Q: What does DFT (r2SCAN) give for Ni21Al2B6 [Fm-3m]?
A: The elastic constant (C11) is 363 GPa, the elastic constant (C12) is 181 GPa and the elastic constant (C44) is 104 GPa.

Q: What does r²SCAN+rVV10 give for (C4H10O2N)Cl·H2O [#1]?
A: The elastic constant (C11) is 34.0 GPa, the elastic constant (C12) is 9.7 GPa, the elastic constant (C13) is 13.2 GPa, the elastic constant (C22) is 22.2 GPa, the elastic constant (C23) is 8.8 GPa and the elastic constant (C33) is 28.1 GPa.

Q: What does DFT (r2SCAN) give for Au3Sn4 [#12]?
A: The elastic constant (C11) is 101 GPa, the elastic constant (C12) is 75.0 GPa, the elastic constant (C13) is 59.9 GPa, the elastic constant (C22) is 101 GPa, the elastic constant (C23) is 59.9 GPa and the elastic constant (C33) is 128 GPa.

Task: estimate the r²SCAN+U result for BiFe(BO3)2 [#148].
Answer: elastic constant (C11) 315 GPa, elastic constant (C12) 127 GPa, elastic constant (C13) 112 GPa, elastic constant (C33) 175 GPa, elastic constant (C44) 63.9 GPa and elastic constant (C14) 24.8 GPa

Task: estimate the r²SCAN+U result for CaMnTi8(PO4)12 [#148].
Answer: elastic constant (C15) 0.3 GPa

Q: What does DFT (r2SCAN) give for V3CoRh2 [#65]?
A: The elastic constant (C11) is 263 GPa, the elastic constant (C12) is 178 GPa, the elastic constant (C13) is 174 GPa, the elastic constant (C22) is 258 GPa, the elastic constant (C23) is 177 GPa and the elastic constant (C33) is 342 GPa.

Q: What does DFT (r2SCAN) give for BaGa2Si2 [#63]?
A: The elastic constant (C11) is 107 GPa, the elastic constant (C12) is 33.1 GPa, the elastic constant (C13) is 37.1 GPa, the elastic constant (C22) is 128 GPa, the elastic constant (C23) is 28.6 GPa and the elastic constant (C33) is 98.5 GPa.

Q: What does DFT (r2SCAN) give for SrPd5Te2 [#71]?
A: The elastic constant (C11) is 116 GPa, the elastic constant (C12) is 64.7 GPa, the elastic constant (C13) is 69.7 GPa, the elastic constant (C22) is 176 GPa, the elastic constant (C23) is 98.9 GPa and the elastic constant (C33) is 139 GPa.

Q: What does DFT (r2SCAN) give for VWAsP [Pmn21]?
A: The elastic constant (C11) is 223 GPa, the elastic constant (C12) is 96.1 GPa, the elastic constant (C13) is 100 GPa, the elastic constant (C22) is 260 GPa, the elastic constant (C23) is 123 GPa and the elastic constant (C33) is 311 GPa.

Q: What does DFT (r2SCAN) give for Sr2LaTaN4 [#31]?
A: The elastic constant (C44) is 46.0 GPa, the elastic constant (C55) is 42.3 GPa and the elastic constant (C66) is 1.4 GPa.

Q: What does DFT (r2SCAN) give for orthorhombic perovskite calcium ruthenium trioxide?
A: The elastic constant (C44) is 64.9 GPa, the elastic constant (C55) is 110 GPa and the elastic constant (C66) is 87.3 GPa.

Q: What does DFT (r2SCAN) give for MgGaF5 [P212121]?
A: The elastic constant (C11) is 116 GPa, the elastic constant (C12) is 57.3 GPa, the elastic constant (C13) is 37.7 GPa, the elastic constant (C22) is 129 GPa, the elastic constant (C23) is 40.7 GPa and the elastic constant (C33) is 148 GPa.

Q: What does DFT (r2SCAN) give for K3Sm(PO4)2 [#11]?
A: The elastic constant (C46) is -0.8 GPa.

Q: What does DFT (r2SCAN) give for La2Ir3Ge [#166]?
A: The elastic constant (C11) is 254 GPa, the elastic constant (C12) is 90.3 GPa, the elastic constant (C13) is 114 GPa, the elastic constant (C33) is 274 GPa, the elastic constant (C44) is 7.6 GPa and the elastic constant (C14) is -5.3 GPa.

Q: What does DFT (r2SCAN) give for ThZr2F12 [#12]?
A: The elastic constant (C46) is -7.1 GPa.

Task: estimate the DFT (r2SCAN) result for BaGaON [#29].
Answer: elastic constant (C44) 35.3 GPa, elastic constant (C55) 49.5 GPa and elastic constant (C66) 24.6 GPa